Al3B5N8 [C2] | HSE06@PBE | calculated E_g^dir: 4.330 eV
GeSiO4 [Cmmm, no. 65], +3% (001) biaxial strain | GW (G₀W₀@PBEsol) | calculated E_g^dir: 5.131 eV
BAlN2 [P-6m2, no. 187] | rSCAN | calculated E_g^dir: 3.546 eV
Pb2AsTaO6 [Amm2], on the lattice of Pb2SbTaO6 | HSE06@PBE | calculated E_g^dir: 2.396 eV